DFT results

[ωB97M-V//ωB97X-D3(BJ)] gas-phase dissociative ionization e⁻ + Ti(OiPr)2 → Ti(OiPr) + OiPr⁺ (rearranged) + 2 e⁻ (remark: not checked against measurements; a ground state's spin is unsure): thermodynamic energy threshold E_thr at 0 K = 10.52 eV
[B2GP-PLYP-D3(BJ)//ωB97X-D3(BJ)] the gas-phase dissociative ionization e⁻ + 2-C5F8 → C2F5 + CF3CC⁺ (rearranged) + 2 e⁻, parent molecule: octafluoro-2-pentyne (remark: this method's mean absolute error is over its lab check's limit): thermodynamic energy threshold E_thr at 0 K = 15.36 eV
[r2SCAN-D4//ωB97X-D3(BJ)] gas-phase dissociative electron attachment e⁻ + TeMe(NCO) → TeMe⁻ + NCO (remark: not checked against measurements): thermodynamic energy threshold E_thr at 0 K = 0.85 eV
[PBE0-D3(BJ)//ωB97X-D3(BJ)] dissociative electron ionisation of isolated SiH3SiH (products: SiH, SiH3⁺, 2 e⁻) (remark: not checked against measurements): thermodynamic energy threshold E_thr at 0 K = 10.81 eV